{"compound": "α-cristobalite SiO2(101) with 4.9 single silanols per nm²", "system": "etch step (*CH2)(*O)2SiF + CH3F(g) → (*CH2)(*O)SiF2 + *OCH3 (CH3F breaking the Si-O back bond; CH2 in place of one of the site's O neighbours), 1.63 nm² cell", "method": "r2SCAN+rVV10", "highest occupied level of the slab (before the step, relative to vacuum) [eV]": -8.19, "lowest unoccupied level of the slab (before the step, relative to vacuum) [eV]": -1.49, "change in the cell's outward dipole (at the transition state, from the surface before the step) [e Å]": 0.22}
{"compound": "hexagonal La₂O₃, clean (0001) surface", "system": "etch step *La + *OH + HF(g) → *La-F + H2O(g) (HF turning OH into H2O; once the site has reacted with 1 HF), 1.20 nm² cell", "method": "r2SCAN+rVV10", "highest occupied level of the slab (before the step, relative to vacuum) [eV]": -5.61, "lowest unoccupied level of the slab (before the step, relative to vacuum) [eV]": -1.33, "highest occupied level of the slab (after the step, with any gaseous product gone, relative to vacuum) [eV]": -5.73, "lowest unoccupied level of the slab (after the step, with any gaseous product gone, relative to vacuum) [eV]": -1.43}